Calculated properties

crystal	system	theory	remark	log₁₀ of the forward reaction rate (s⁻¹) including zero-point energy at 125 °C	log₁₀ of the forward reaction rate (s⁻¹) including zero-point energy at 400 °C	base-10 logarithm of the reverse rate constant (s⁻¹) including zero-point energy at 125 °C	base-10 logarithm of the reverse rate constant (s⁻¹) including zero-point energy at 400 °C
undercoordinated Si atom with three O neighbours near the interface in model 4 of SiO2 on Si(001)	3.8 Å into the amorphous SiO2 from interface 1, total charge 0, reaction: Si• + H2 → Si-H + H	HISS + transition-state theory with a kT/h prefactor	one path at one site in one model; the same calculation in HSE06 missed its lab check	9.2	10.9	10.5	11.7
a C dangling bond (backed by three C, a C on a Si site of the top layer) near the interface of SiO2 on the polar faces of 4H-SiC (model 4)	0.9 Å into the 4H-SiC from interface 1, the Si face, (0001), of 4H-SiC against SiO2, total charge 0, reaction: C• + HF → C-F + H	LC-ωPBE + transition-state theory with a kT/h prefactor	one path at one site in one model; not checked against measurements	-19.8	-6.2	-2.9	3.8